First-principles data

At the r²SCAN+rVV10 level, Zn$_{2}$NiRh (P4/mmm) shows a volume of 12.4 Å³ per atom.

According to rMS-RPBEl, YLa$_{2}$Ag (P4mm) has a density of states within about 0.2 eV of the Fermi level of 1.367 states/eV per atom and a mean Fermi velocity of 2.771 10⁵ m/s.